First-principles data

compound	space group	functional	unscreened plasma energy of free electrons [eV]	least unscreened plasma energy over polarisations [eV]	lowest plasmon [eV]	plasmonic quality −ε1/ε2 at 633 nm	sunlight absorbed by an opaque piece [%]	daylight through a 10 nm film [%]
Pt4PdCa2Sb3	P-4m2	r2SCAN	4.11	2.70	13.63	0.33	44	38